C10H6CdN12 (space group I41/amd) by r²SCAN+rVV10 -> E_exf per unit area 19.4 meV/Å^2, E_exfoliation 28 meV per atom, monolayer ionization energy 5.86 eV, depth of the monolayer conduction band minimum below the vacuum level 2.06 eV